Calculated properties

Within r2SCAN+rVV10 with HSE06 band edges, Hᵢ in tetragonal AgAlTe₄Zn₂ in I4̄2m (in the growth limit that most favours this defect) is found to have a defect formation energy of the +1 charge state for EF at the valence band edge of 1.10 eV and a defect formation energy of the -1 charge state for EF at the valence band edge of 2.90 eV.